monoclinic ZrO₂ in P2₁/c, substitutional aluminum on the zirconium site (Al_Zr), charge +1, spin 1, about C1 symmetry, nucleus: Zr with 7 O at 2.03 to 2.28 Å, 2.28 Å from the atom with the most spin | DD-PBE0 on HSE06 geometries (remark: a lower, rearranged state exists) | quadrupole interaction constant eQV_zz/h for zirconium-91: -43.0 MHz | net spin within the atom's Voronoi cell: -0.022 electrons